Computed values

Fe8CoNi3 [C2/m, No. 12] was studied in SevenNet-l3i5 (machine-learned potential) (remark: doubtful: the cell and its end members may not have kept one structure), where its enthalpy of mixing ΔH_mix from the I4/mmm end members Fe2Co and Fe2Ni equals 8.996 meV atom⁻¹.